Calculated properties

## PtNiAl2 [Pmmm], (110) surface, 8.5 Å film
r²SCAN results
remark: doubtful: it includes the strain energy of another functional's geometry
surface energy: 1.4 J/m2

## ordered In$_{0.5}$Al$_{0.5}$P$_{0.5}$Sb$_{0.5}$ (11$\bar{2}$0) [No. 160], t$_{film}$ = 6.3 Å
r²SCAN results
remark: doubtful: it includes the strain energy of another functional's geometry
surface energy: 0.5 J/m2